BiCuPbSe4Sn (R3m) / r²SCANh / cell volume per atom: 26.4 Å3/atom
K5LiNa2Si8 (Pbca) / r²SCAN / cell volume per atom: 28.6 Å3/atom
AuInS2 (I-42d) / r²SCAN+rVV10 / cell volume per atom: 23.8 Å3/atom
CsCu2O2Tl (Imm2) / r²SCAN+U / cell volume per atom: 22.0 Å3/atom
Cu4O8RaSr (Pmmm) / HSE06 / cell volume per atom: 15.4 Å3/atom
F5O7Ta4 (C2/m) / r²SCAN / cell volume per atom: 15.3 Å3/atom
Cu2Pb5Se6 (Cm) / HSE06 / cell volume per atom: 27.5 Å3/atom
Mo6S8Zr (P-1) / r²SCAN / cell volume per atom: 18.5 Å3/atom
HfB4 (P4/mbm) / PBEsol / cell volume per atom: 9.1 Å3/atom
P3PaSr2 (C2/m) / r²SCAN / cell volume per atom: 26.9 Å3/atom
cesium bromate (R3m) / r²SCAN / cell volume per atom: 20.2 Å3/atom
TcGe (Pnma) / r²SCAN / cell volume per atom: 15.2 Å3/atom